Relaxed structures from a DFT study of Cl on C's site at the C core of the basal 90° Shockley partial in SiC (P63mc)

They can include metastable forms and reference structures, such as a clean host or a free molecule. Learned potentials proposed many of the starting structures, and made any amorphous part.

The defect in the dipole's cell (C447ClSi448, charge +1), relaxed in r2SCAN:
896
Lattice="19.5527 -20.1928 -1.5565 17.7566 20.1928 1.5522 0 0 12.3107" pbc="T T T"
C 8.874 -5.501 -0.051
Si 8.844 -2.348 -0.106
C 17.577 -17.964 -0.012
Si 19.369 -17.342 -0.006
C 19.455 -15.449 -0.008
Si 15.94 -14.794 -0.01
Si 21.243 -14.825 -0.008
C 15.97 -12.902 -0.012
C 21.284 -12.922 -0.011
Si 14.206 -12.274 -0.012
Si 19.513 -12.289 -0.011
Si 24.853 -12.312 -0.018
C 14.204 -10.397 -0.014
C 19.522 -10.395 -0.013
C 24.866 -10.4 -0.014
Si 12.428 -9.788 -0.015
Si 17.744 -9.766 -0.013
Si 23.085 -9.757 -0.013
Si 28.432 -9.762 -0.016
C 12.41 -7.907 -0.02
C 17.722 -7.871 -0.014
C 23.077 -7.846 -0.012
C 28.441 -7.833 -0.01
Si 8.875 -7.354 -0.029
Si 14.174 -7.288 -0.014
Si 19.493 -7.242 -0.013
Si 24.859 -7.2 -0.01
Si 30.233 -7.206 -0.018
C 14.132 -5.404 -0.012
C 19.439 -5.35 -0.014
C 24.83 -5.287 -0.006
C 30.259 -5.289 -0.021
Si 10.612 -4.88 -0.003
Si 5.399 -4.814 -0.01
Si 15.88 -4.749 -0.013
Si 21.206 -4.707 -0.014
Si 32.079 -4.689 -0.011
Si 26.62 -4.619 0.029
C 10.596 -3.006 -0.013
C 5.48 -2.929 0
C 15.77 -2.85 -0.013
C 21.09 -2.811 -0.018
C 32.16 -2.784 -0.016
Si 13.989 -2.256 0.002
Si 3.777 -2.239 0.023
Si 19.276 -2.198 -0.014
Si 24.647 -2.117 0.008
Si 30.373 -2.107 -0.029
C 13.775 -0.357 -0.002
C 19.067 -0.311 -0.012
C 36.005 -0.304 -0.003
C 26.565 -2.685 0.089
C 4.032 -0.349 0.085
Si 5.924 0.221 0.14
Si 12.078 0.353 0.268
Si 27.174 0.538 0.367
Si 9.278 0.21 1.277
C 8.041 -3.074 1.427
Si 25.085 0.535 1.399
C 20.229 -17.98 1.537
C 22.119 -15.467 1.533
C 16.806 -15.43 1.528
Si 23.919 -14.854 1.527
Si 18.584 -14.808 1.529
C 13.327 -12.88 1.527
C 18.623 -12.911 1.527
C 23.954 -12.941 1.524
Si 16.858 -12.281 1.526
Si 22.179 -12.297 1.527
C 11.549 -10.407 1.525
C 16.86 -10.396 1.525
C 22.192 -10.395 1.526
C 27.54 -10.41 1.523
Si 9.771 -9.808 1.525
Si 15.086 -9.777 1.525
Si 20.41 -9.763 1.526
Si 25.76 -9.755 1.525
C 9.762 -7.941 1.515
C 15.064 -7.89 1.523
C 20.393 -7.862 1.526
C 25.762 -7.833 1.528
Si 11.523 -7.323 1.525
Si 16.827 -7.257 1.524
Si 22.17 -7.227 1.526
Si 27.549 -7.189 1.533
C 6.24 -5.471 1.528
C 11.5 -5.452 1.525
C 16.774 -5.368 1.524
C 22.121 -5.331 1.526
C 27.557 -5.269 1.545
Si 8.007 -4.897 1.488
Si 13.236 -4.786 1.525
Si 18.532 -4.727 1.525
Si 23.895 -4.677 1.53
Si 29.384 -4.656 1.532
C 13.154 -2.889 1.527
C 18.415 -2.832 1.524
C 23.779 -2.782 1.531
C 29.453 -2.759 1.532
Si 11.38 -2.301 1.526
Si 16.617 -2.218 1.53
Si 21.946 -2.175 1.526
Si 33.113 -2.173 1.528
C 16.401 -0.33 1.54
C 21.701 -0.293 1.523
C 33.356 -0.28 1.501
Si 19.908 0.33 1.53
Si 35.157 0.337 1.526
Si 29.926 0.395 1.523
C 8.959 2.11 1.457
C 14.389 2.181 1.536
C 19.734 2.222 1.533
C 24.915 2.387 1.547
Si 10.73 2.771 1.535
Si 16.169 2.829 1.535
Si 21.479 2.867 1.534
Si 31.858 2.895 1.544
C 5.25 4.692 1.542
C 10.691 4.664 1.529
C 16.073 4.715 1.535
C 21.401 4.75 1.541
C 31.922 4.782 1.543
Si 7.055 5.305 1.515
Si 12.471 5.324 1.536
Si 17.847 5.36 1.537
Si 23.152 5.404 1.549
Si 28.429 5.459 1.547
C 7.079 7.227 1.529
C 12.446 7.228 1.537
C 17.801 7.252 1.54
C 23.121 7.283 1.546
C 28.427 7.325 1.542
Si 10.655 7.855 1.535
Si 16.017 7.875 1.54
Si 21.344 7.888 1.543
Si 26.652 7.916 1.548
C 10.658 9.771 1.54
C 16.007 9.766 1.542
C 21.328 9.764 1.542
C 26.644 9.779 1.539
Si 14.229 10.405 1.542
Si 19.557 10.397 1.543
Si 24.865 10.382 1.541
C 14.249 12.309 1.546
C 19.568 12.286 1.546
C 24.862 12.25 1.539
Si 16.037 12.931 1.547
Si 21.342 12.898 1.546
C 21.381 14.778 1.549
C 2.878 -2.874 1.552
Si 6.356 -2.367 1.557
Si 27.662 -2.093 1.605
C 11.122 -0.413 1.591
C 1.333 -0.318 1.558
Si 3.139 0.299 1.578
Si 14.598 0.291 1.579
C 3.351 2.191 1.559
C 30.084 2.29 1.557
Si 5.181 2.788 1.554
Si 26.667 2.992 1.599
C 26.668 4.848 1.572
C 16.091 14.824 1.551
Si 17.886 15.45 1.553
C 17.998 17.345 1.56
Si 16.25 17.995 1.555
C 28.155 -0.239 1.736
C 6.716 -0.536 1.811
C 8.252 -0.539 2.588
Si 8.782 -2.365 2.94
C 8.874 -5.494 3.038
Si 24.689 -2.121 3.04
C 24.418 -0.237 2.995
C 30.817 -0.249 3.014
Si 22.567 0.36 3.04
Si 7.931 2.725 2.998
C 7.952 4.645 3.038
C 17.572 -17.963 3.067
Si 19.363 -17.34 3.072
C 19.452 -15.447 3.069
Si 15.95 -14.781 3.067
Si 21.24 -14.822 3.069
C 15.977 -12.895 3.067
C 21.282 -12.92 3.066
Si 14.209 -12.277 3.067
Si 19.512 -12.288 3.066
Si 24.854 -12.312 3.06
C 14.206 -10.401 3.065
C 19.521 -10.395 3.065
C 24.867 -10.4 3.064
Si 12.432 -9.794 3.062
Si 17.743 -9.767 3.064
Si 23.085 -9.757 3.065
Si 28.432 -9.76 3.064
C 12.416 -7.921 3.056
C 17.721 -7.872 3.063
C 23.077 -7.846 3.065
C 28.441 -7.832 3.073
Si 8.878 -7.349 3.055
Si 14.173 -7.284 3.059
Si 19.492 -7.243 3.064
Si 24.86 -7.201 3.066
Si 30.233 -7.206 3.075
C 14.131 -5.402 3.056
C 19.437 -5.352 3.064
C 24.833 -5.29 3.066
C 30.26 -5.29 3.083
Si 5.396 -4.824 3.078
Si 10.605 -4.834 3.052
Si 15.876 -4.747 3.062
Si 21.204 -4.709 3.064
Si 32.085 -4.697 3.074
Si 26.623 -4.622 3.073
C 5.477 -2.948 3.097
C 10.562 -2.937 3.051
C 15.769 -2.85 3.064
C 21.084 -2.816 3.063
C 32.179 -2.802 3.079
C 26.574 -2.689 3.076
Si 3.77 -2.25 3.094
Si 13.98 -2.247 3.074
Si 19.272 -2.199 3.063
Si 30.411 -2.111 3.069
C 3.956 -0.352 3.125
C 13.704 -0.362 3.12
C 19.057 -0.314 3.059
C 35.993 -0.302 3.078
Si 0.495 0.321 3.098
Si 17.265 0.315 3.07
Si 32.56 0.362 3.052
C 6.064 2.128 3.085
C 11.666 2.122 3.084
C 17.08 2.206 3.068
C 22.362 2.247 3.074
C 32.709 2.257 3.077
C 27.529 2.378 3.146
Si 2.485 2.829 3.099
Si 13.459 2.791 3.082
Si 18.838 2.847 3.069
Si 24.078 2.93 3.097
Si 34.484 2.872 3.077
Si 29.279 3 3.092
C 13.382 4.683 3.073
C 18.747 4.732 3.075
C 24.035 4.801 3.098
C 29.302 4.853 3.082
Si 9.754 5.285 3.066
Si 15.163 5.341 3.076
Si 20.508 5.376 3.078
Si 25.787 5.445 3.105
Si 31.072 5.437 3.081
C 9.759 7.209 3.073
C 15.125 7.241 3.078
C 20.466 7.263 3.081
C 25.772 7.312 3.09
Si 7.976 7.863 3.071
Si 13.335 7.865 3.078
Si 18.687 7.881 3.079
Si 23.996 7.903 3.085
Si 29.312 7.92 3.081
C 13.332 9.768 3.081
C 18.672 9.765 3.081
C 23.982 9.769 3.081
Si 11.552 10.42 3.08
Si 16.899 10.402 3.081
Si 22.208 10.388 3.082
C 11.567 12.342 3.084
C 16.916 12.298 3.085
C 22.21 12.265 3.083
Si 18.696 12.918 3.086
Si 23.98 12.86 3.08
Si 13.364 12.952 3.084
C 18.747 14.807 3.09
C 13.408 14.851 3.086
Si 20.53 15.426 3.091
Si 15.218 15.468 3.089
C 15.323 17.366 3.091
Si 18.902 17.979 3.101
Si 5.747 0.234 3.179
Si 11.811 0.225 3.189
Si 27.877 0.565 3.441
Si 8.307 0.208 4.349
C 8.047 -3.015 4.528
Si 29.97 0.541 4.472
C 8.791 2.08 4.526
C 20.225 -17.977 4.61
Si 22.031 -17.357 4.616
C 22.117 -15.463 4.607
C 16.804 -15.433 4.607
Si 18.584 -14.809 4.609
Si 23.917 -14.848 4.602
C 13.324 -12.888 4.606
C 18.623 -12.912 4.606
C 23.953 -12.938 4.6
Si 16.858 -12.281 4.606
Si 22.178 -12.296 4.604
C 11.551 -10.409 4.602
C 16.86 -10.396 4.604
C 22.191 -10.394 4.604
C 27.539 -10.411 4.6
Si 9.773 -9.812 4.601
Si 15.086 -9.775 4.602
Si 20.411 -9.762 4.604
Si 25.76 -9.755 4.603
C 9.766 -7.949 4.59
C 15.063 -7.888 4.599
C 20.394 -7.86 4.603
C 25.761 -7.831 4.606
Si 11.525 -7.326 4.588
Si 16.826 -7.257 4.601
Si 22.172 -7.224 4.604
Si 27.544 -7.179 4.612
C 6.249 -5.468 4.608
C 11.505 -5.458 4.579
C 16.773 -5.369 4.6
C 22.128 -5.326 4.603
C 27.534 -5.245 4.624
Si 8.01 -4.875 4.57
Si 13.245 -4.799 4.596
Si 18.531 -4.727 4.602
Si 23.907 -4.67 4.603
Si 29.338 -4.605 4.608
C 2.878 -2.868 4.632
C 13.177 -2.914 4.6
C 18.417 -2.833 4.602
C 23.814 -2.767 4.594
C 29.336 -2.631 4.604
Si 11.405 -2.371 4.615
Si 6.36 -2.303 4.631
Si 16.623 -2.216 4.601
Si 21.959 -2.174 4.594
Si 33.123 -2.174 4.61
C 1.347 -0.318 4.647
C 16.424 -0.329 4.604
C 21.706 -0.293 4.569
C 33.355 -0.281 4.607
Si 14.619 0.292 4.611
Si 19.913 0.33 4.586
Si 35.151 0.338 4.618
Si 25.125 0.386 4.596
C 3.363 2.188 4.643
C 14.411 2.183 4.606
C 19.731 2.221 4.605
C 24.962 2.285 4.629
C 30.142 2.392 4.621
Si 10.675 2.691 4.595
Si 5.196 2.782 4.64
Si 16.176 2.832 4.607
Si 21.473 2.867 4.61
Si 31.892 2.938 4.618
C 10.656 4.622 4.607
C 5.255 4.687 4.623
C 16.079 4.717 4.612
C 21.399 4.752 4.616
C 26.666 4.835 4.648
C 31.941 4.811 4.619
Si 7.06 5.297 4.596
Si 12.454 5.302 4.61
Si 17.849 5.361 4.614
Si 23.146 5.417 4.624
Si 28.429 5.448 4.63
C 7.08 7.223 4.608
C 12.437 7.217 4.614
C 17.803 7.253 4.618
C 23.117 7.291 4.623
C 28.428 7.317 4.622
Si 10.653 7.858 4.612
Si 16.018 7.875 4.616
Si 21.342 7.891 4.62
Si 26.653 7.914 4.626
C 10.658 9.773 4.617
C 16.007 9.767 4.619
C 21.326 9.766 4.621
C 26.644 9.775 4.617
Si 14.23 10.407 4.619
Si 19.556 10.397 4.621
Si 24.867 10.381 4.619
C 14.249 12.312 4.622
C 19.566 12.285 4.624
C 24.863 12.25 4.617
Si 16.037 12.932 4.624
Si 21.34 12.895 4.624
C 16.09 14.825 4.627
C 21.378 14.774 4.629
Si 17.885 15.451 4.63
C 17.995 17.348 4.638
Si 16.246 17.995 4.633
Si 27.383 -2.065 4.671
C 6.565 -0.406 4.732
Si 3.165 0.297 4.677
Si 26.673 2.974 4.673
C 11.005 -0.54 4.816
C 26.897 -0.233 4.797
C 9.472 -0.555 5.552
Si 8.962 -2.39 5.993
C 17.576 -17.964 6.143
Si 19.367 -17.342 6.15
C 19.454 -15.448 6.148
Si 15.94 -14.795 6.145
Si 21.243 -14.824 6.148
C 15.971 -12.903 6.144
C 21.284 -12.921 6.144
Si 14.208 -12.275 6.143
Si 19.513 -12.289 6.144
Si 24.852 -12.312 6.139
C 14.206 -10.4 6.141
C 19.521 -10.395 6.143
C 24.866 -10.4 6.142
Si 12.43 -9.793 6.14
Si 17.744 -9.766 6.142
Si 23.085 -9.757 6.143
Si 28.432 -9.761 6.14
C 12.413 -7.917 6.133
C 17.722 -7.872 6.14
C 23.077 -7.846 6.143
C 28.441 -7.833 6.146
Si 8.879 -7.359 6.125
Si 14.173 -7.286 6.137
Si 19.493 -7.243 6.141
Si 24.859 -7.2 6.145
Si 30.233 -7.205 6.138
C 8.886 -5.508 6.103
C 14.132 -5.404 6.137
C 19.44 -5.351 6.139
C 24.83 -5.287 6.149
C 30.258 -5.289 6.134
Si 10.637 -4.893 6.13
Si 5.397 -4.816 6.143
Si 15.88 -4.75 6.138
Si 21.207 -4.708 6.14
Si 32.078 -4.689 6.144
C 10.65 -3.058 6.142
C 15.782 -2.856 6.141
C 21.094 -2.812 6.136
C 32.159 -2.783 6.14
Si 14.002 -2.254 6.135
Si 19.281 -2.199 6.136
Si 30.373 -2.107 6.126
C 13.809 -0.362 6.15
C 19.082 -0.312 6.134
C 24.239 -0.262 6.099
C 30.639 -0.215 6.079
Si 17.285 0.316 6.134
Si 22.499 0.351 6.122
Si 32.493 0.372 6.125
C 11.702 2.124 6.124
C 17.086 2.207 6.145
C 22.351 2.246 6.145
Si 7.948 2.724 6.108
Si 13.481 2.806 6.133
Si 18.842 2.846 6.147
C 7.959 4.644 6.135
C 13.39 4.693 6.147
Si 9.757 5.29 6.141
Si 15.17 5.347 6.148
Si 7.976 7.864 6.149
Si 26.62 -4.619 6.184
C 5.477 -2.931 6.153
C 26.565 -2.685 6.244
Si 3.775 -2.24 6.177
Si 24.647 -2.117 6.163
C 4.035 -0.347 6.24
C 35.999 -0.303 6.15
Si 12.007 0.234 6.158
Si 0.483 0.323 6.169
C 6.096 2.141 6.2
C 32.697 2.258 6.156
C 27.517 2.355 6.225
Si 24.072 2.934 6.15
Si 29.271 2.948 6.175
Si 34.48 2.868 6.159
C 18.75 4.732 6.153
C 24.032 4.803 6.156
C 29.295 4.822 6.168
Si 20.51 5.375 6.156
Si 25.786 5.443 6.179
Si 31.065 5.426 6.159
C 9.76 7.212 6.15
C 15.127 7.244 6.154
C 20.467 7.262 6.159
C 25.771 7.31 6.167
Si 13.337 7.865 6.151
Si 18.688 7.881 6.157
Si 23.996 7.902 6.163
Si 29.312 7.919 6.159
C 13.334 9.767 6.156
C 18.672 9.766 6.159
C 23.983 9.768 6.159
Si 11.555 10.416 6.157
Si 16.899 10.402 6.159
Si 22.21 10.388 6.159
C 11.573 12.331 6.162
C 16.915 12.298 6.162
C 22.213 12.267 6.161
Si 13.367 12.95 6.164
Si 18.695 12.919 6.163
Si 23.986 12.861 6.158
C 13.414 14.847 6.168
C 18.746 14.808 6.168
Si 20.529 15.429 6.17
Si 15.22 15.467 6.167
C 15.328 17.364 6.171
Si 18.901 17.98 6.181
Si 5.912 0.243 6.306
Si 27.174 0.538 6.523
Si 9.405 0.21 7.395
C 8.063 -3.033 7.537
Si 8.015 -4.882 7.618
Si 25.084 0.535 7.555
C 8.983 2.095 7.587
Si 10.758 2.777 7.643
C 20.228 -17.98 7.692
C 22.119 -15.467 7.689
C 16.806 -15.431 7.684
Si 23.919 -14.853 7.684
Si 18.585 -14.808 7.685
C 13.327 -12.88 7.683
C 18.624 -12.911 7.683
C 23.954 -12.941 7.68
Si 16.858 -12.282 7.682
Si 22.179 -12.297 7.683
C 11.55 -10.407 7.682
C 16.861 -10.396 7.68
C 22.192 -10.395 7.682
C 27.541 -10.412 7.678
Si 9.772 -9.81 7.68
Si 15.086 -9.778 7.679
Si 20.41 -9.763 7.682
Si 25.761 -9.756 7.68
C 9.764 -7.944 7.671
C 15.065 -7.892 7.676
C 20.392 -7.862 7.681
C 25.762 -7.834 7.683
Si 11.528 -7.335 7.676
Si 16.829 -7.259 7.678
Si 22.17 -7.227 7.682
Si 27.549 -7.189 7.689
C 6.248 -5.461 7.678
C 11.512 -5.47 7.674
C 16.778 -5.371 7.677
C 22.121 -5.332 7.682
C 27.556 -5.269 7.7
Si 13.247 -4.796 7.672
Si 18.536 -4.729 7.678
Si 23.896 -4.677 7.685
Si 29.384 -4.656 7.687
C 2.872 -2.875 7.702
C 13.179 -2.899 7.679
C 18.426 -2.834 7.677
C 23.78 -2.782 7.687
C 29.453 -2.759 7.688
Si 6.359 -2.359 7.695
Si 11.414 -2.323 7.655
Si 16.636 -2.219 7.674
Si 21.947 -2.176 7.681
Si 33.112 -2.173 7.684
C 11.201 -0.426 7.693
C 1.321 -0.317 7.706
C 16.453 -0.33 7.676
C 21.702 -0.293 7.679
C 33.355 -0.28 7.657
Si 3.12 0.303 7.723
Si 14.677 0.299 7.66
Si 19.91 0.329 7.684
Si 35.155 0.337 7.682
Si 29.926 0.395 7.679
C 3.346 2.195 7.711
C 14.412 2.187 7.679
C 19.734 2.221 7.687
C 30.084 2.289 7.713
C 24.915 2.386 7.703
Si 5.175 2.801 7.709
Si 16.183 2.836 7.682
Si 21.479 2.866 7.689
Si 31.858 2.895 7.7
C 5.247 4.699 7.697
C 10.696 4.667 7.678
C 16.08 4.721 7.689
C 21.402 4.75 7.696
C 26.668 4.848 7.727
C 31.922 4.782 7.699
Si 7.055 5.304 7.673
Si 12.477 5.329 7.683
Si 17.851 5.363 7.691
Si 23.153 5.404 7.704
Si 28.429 5.459 7.703
C 7.079 7.226 7.686
C 12.447 7.232 7.691
C 17.803 7.254 7.695
C 23.121 7.282 7.702
C 28.428 7.324 7.697
Si 10.655 7.856 7.691
Si 16.019 7.878 7.693
Si 21.345 7.888 7.698
Si 26.652 7.914 7.703
C 10.658 9.772 7.696
C 16.008 9.768 7.697
C 21.328 9.764 7.698
C 26.644 9.775 7.695
Si 14.23 10.405 7.697
Si 19.557 10.397 7.698
Si 24.866 10.38 7.697
C 24.864 12.248 7.695
C 14.249 12.309 7.701
C 19.568 12.286 7.701
Si 16.037 12.931 7.702
Si 21.342 12.897 7.7
C 16.09 14.824 7.706
C 21.381 14.777 7.704
Si 17.884 15.449 7.708
C 17.993 17.345 7.715
Si 16.247 17.995 7.71
Si 27.662 -2.093 7.761
Si 26.666 2.992 7.755
C 6.743 -0.526 7.929
C 28.156 -0.239 7.892
C 8.291 -0.531 8.682
Si 12.15 0.352 8.993
Si 8.774 -2.36 9.086
Si 7.943 2.698 9.148
C 17.573 -17.963 9.223
Si 19.365 -17.342 9.228
C 19.452 -15.448 9.225
Si 15.95 -14.781 9.223
Si 21.241 -14.824 9.226
C 15.977 -12.895 9.222
C 21.282 -12.921 9.222
Si 14.209 -12.276 9.223
Si 19.512 -12.289 9.222
Si 24.855 -12.315 9.216
C 14.207 -10.4 9.22
C 19.521 -10.395 9.221
C 24.868 -10.402 9.219
Si 12.432 -9.794 9.22
Si 17.744 -9.768 9.22
Si 23.086 -9.758 9.22
Si 28.432 -9.761 9.22
C 12.417 -7.918 9.216
C 17.721 -7.873 9.219
C 23.077 -7.847 9.221
C 28.441 -7.833 9.228
Si 8.873 -7.348 9.204
Si 14.178 -7.292 9.213
Si 19.492 -7.243 9.22
Si 24.86 -7.201 9.222
Si 30.233 -7.206 9.23
C 8.865 -5.486 9.183
C 14.142 -5.409 9.207
C 19.438 -5.352 9.22
C 24.833 -5.291 9.222
C 30.26 -5.29 9.239
Si 10.597 -4.868 9.174
Si 5.395 -4.821 9.226
Si 15.888 -4.751 9.214
Si 21.205 -4.709 9.22
Si 32.085 -4.697 9.23
Si 26.623 -4.622 9.229
C 10.558 -2.954 9.174
C 5.474 -2.948 9.232
C 15.789 -2.853 9.216
C 21.086 -2.816 9.22
C 32.179 -2.802 9.235
C 26.573 -2.689 9.232
Si 14.017 -2.254 9.199
Si 3.764 -2.249 9.237
Si 19.276 -2.2 9.22
Si 24.688 -2.12 9.196
Si 30.411 -2.111 9.225
C 13.845 -0.354 9.211
C 19.061 -0.315 9.218
C 35.991 -0.302 9.233
C 24.416 -0.237 9.152
C 30.817 -0.249 9.17
Si 17.274 0.316 9.224
Si 22.564 0.36 9.198
Si 32.561 0.361 9.208
C 6.064 2.13 9.227
C 11.723 2.149 9.201
C 17.083 2.208 9.224
C 22.36 2.246 9.231
C 32.71 2.256 9.233
Si 13.507 2.835 9.223
Si 18.841 2.848 9.225
Si 34.484 2.871 9.234
Si 29.279 3 9.247
C 7.959 4.628 9.19
C 13.397 4.706 9.225
C 18.749 4.733 9.23
C 29.302 4.853 9.237
Si 9.757 5.276 9.216
Si 15.177 5.355 9.229
Si 20.509 5.376 9.234
Si 31.072 5.437 9.237
C 9.761 7.203 9.229
C 15.129 7.248 9.233
C 20.466 7.263 9.236
C 25.772 7.312 9.246
Si 7.977 7.861 9.227
Si 13.337 7.866 9.233
Si 18.688 7.882 9.234
Si 23.995 7.903 9.241
Si 29.312 7.919 9.237
C 13.333 9.769 9.237
C 18.672 9.766 9.237
C 23.982 9.769 9.236
Si 11.553 10.42 9.235
Si 16.899 10.402 9.237
Si 22.209 10.389 9.237
C 11.567 12.343 9.24
C 16.915 12.298 9.24
C 22.213 12.268 9.238
Si 18.695 12.918 9.241
Si 23.984 12.864 9.233
Si 13.364 12.952 9.239
C 18.745 14.806 9.245
C 13.408 14.851 9.241
Si 20.528 15.425 9.245
Si 15.217 15.468 9.244
C 15.322 17.366 9.246
C 3.93 -0.352 9.252
Si 5.714 0.243 9.284
Si 0.493 0.32 9.253
C 27.529 2.378 9.301
Si 2.484 2.829 9.255
Si 24.077 2.93 9.253
C 24.034 4.801 9.254
Si 25.787 5.445 9.261
Si 18.897 17.979 9.253
Si 27.877 0.565 9.596
Si 8.226 0.181 10.581
Si 29.97 0.542 10.627
C 9.764 -7.938 10.744
Si 11.524 -7.319 10.747
C 11.502 -5.426 10.737
Si 8.003 -4.862 10.722
Si 13.275 -4.827 10.748
C 8.033 -3.005 10.67
C 13.206 -2.92 10.744
Si 11.421 -2.686 10.739
Cl 11.106 -0.424 10.704
C 21.702 -0.293 10.728
Si 19.907 0.329 10.748
C 8.804 2.051 10.685
Si 10.681 2.674 10.737
C 20.229 -17.979 10.766
Si 22.036 -17.363 10.772
C 22.119 -15.466 10.763
C 16.804 -15.433 10.762
Si 23.919 -14.854 10.758
Si 18.584 -14.81 10.764
C 13.323 -12.886 10.762
C 18.623 -12.912 10.762
C 23.954 -12.941 10.755
Si 16.858 -12.281 10.762
Si 22.179 -12.297 10.759
C 11.55 -10.406 10.758
C 16.86 -10.395 10.76
C 22.192 -10.395 10.759
C 27.54 -10.413 10.755
Si 9.772 -9.807 10.756
Si 15.086 -9.776 10.759
Si 20.411 -9.762 10.759
Si 25.761 -9.756 10.758
C 15.063 -7.888 10.757
C 20.394 -7.86 10.759
C 25.761 -7.832 10.761
Si 16.828 -7.258 10.758
Si 22.172 -7.224 10.759
Si 27.544 -7.18 10.767
C 6.247 -5.464 10.759
C 16.774 -5.368 10.758
C 22.127 -5.326 10.759
C 27.534 -5.245 10.779
Si 18.533 -4.727 10.759
Si 23.907 -4.67 10.759
Si 29.338 -4.605 10.764
C 2.882 -2.867 10.784
C 18.417 -2.832 10.76
C 23.813 -2.767 10.75
C 29.336 -2.631 10.76
Si 6.337 -2.297 10.768
Si 16.624 -2.215 10.761
Si 21.958 -2.173 10.752
Si 33.124 -2.174 10.766
Si 27.383 -2.065 10.827
C 6.461 -0.406 10.809
C 1.348 -0.318 10.8
C 16.422 -0.327 10.767
C 33.356 -0.282 10.763
Si 3.168 0.292 10.828
Si 14.636 0.312 10.77
Si 35.154 0.337 10.775
Si 25.125 0.387 10.751
C 3.366 2.184 10.796
C 14.414 2.196 10.764
C 19.728 2.221 10.764
C 24.962 2.285 10.784
C 30.142 2.392 10.776
Si 5.201 2.772 10.794
Si 16.186 2.838 10.765
Si 21.472 2.867 10.767
Si 31.892 2.938 10.773
Si 26.673 2.974 10.829
C 10.666 4.603 10.756
C 5.257 4.681 10.778
C 16.083 4.721 10.768
C 21.399 4.751 10.772
C 26.665 4.835 10.803
C 31.941 4.811 10.774
Si 7.063 5.287 10.75
Si 12.459 5.304 10.763
Si 17.853 5.363 10.77
Si 23.146 5.417 10.78
Si 28.429 5.449 10.786
C 7.082 7.216 10.761
C 12.438 7.217 10.769
C 17.804 7.255 10.773
C 23.117 7.291 10.779
C 28.427 7.318 10.778
Si 10.653 7.856 10.767
Si 16.02 7.879 10.772
Si 21.342 7.891 10.776
Si 26.653 7.915 10.782
C 10.658 9.771 10.773
C 16.008 9.769 10.775
C 21.327 9.767 10.776
C 26.643 9.776 10.773
Si 14.23 10.408 10.775
Si 19.556 10.398 10.776
Si 24.866 10.382 10.774
C 14.249 12.312 10.778
C 19.567 12.286 10.779
C 24.862 12.252 10.772
Si 16.037 12.932 10.779
Si 21.34 12.896 10.778
C 16.09 14.825 10.782
C 21.379 14.775 10.781
Si 17.885 15.451 10.785
C 17.995 17.348 10.792
Si 16.245 17.995 10.788
C 26.897 -0.233 10.952
C 8.904 -0.572 12.046
C 30.639 -0.215 12.234
C 24.239 -0.262 12.254
Si 0.492 0.321 12.327
Si 17.263 0.316 12.308
Si 22.499 0.351 12.278
Si 32.494 0.372 12.281
C 11.701 2.142 12.299
C 17.079 2.207 12.307
C 22.352 2.246 12.301
C 32.698 2.258 12.311
Si 7.951 2.712 12.271
Si 13.493 2.826 12.296
Si 18.839 2.845 12.306
Si 24.072 2.935 12.306
Si 29.271 2.948 12.33
Si 34.48 2.868 12.315
C 7.961 4.638 12.288
C 13.39 4.7 12.304
C 18.748 4.731 12.31
C 24.032 4.803 12.312
C 29.295 4.822 12.323
Si 9.758 5.278 12.297
Si 15.172 5.35 12.306
Si 20.509 5.375 12.312
Si 25.786 5.443 12.335
Si 31.065 5.427 12.315
C 9.762 7.204 12.303
C 15.128 7.245 12.309
C 20.466 7.262 12.314
C 25.771 7.311 12.322
Si 7.977 7.86 12.302
Si 13.337 7.864 12.308
Si 18.687 7.881 12.313
Si 23.995 7.903 12.318
Si 29.311 7.921 12.315
C 13.334 9.766 12.311
C 18.672 9.766 12.315
C 23.982 9.769 12.314
Si 11.555 10.415 12.313
Si 16.899 10.402 12.315
Si 22.209 10.389 12.315
C 11.573 12.331 12.317
C 16.915 12.299 12.318
C 22.212 12.268 12.316
Si 13.367 12.949 12.319
Si 18.696 12.919 12.319
Si 23.984 12.864 12.313
C 13.414 14.847 12.323
C 18.747 14.808 12.323
Si 20.531 15.429 12.324
Si 15.22 15.467 12.323
C 15.329 17.364 12.327
Si 18.904 17.98 12.335
C 6.102 2.127 12.351
C 27.518 2.355 12.38
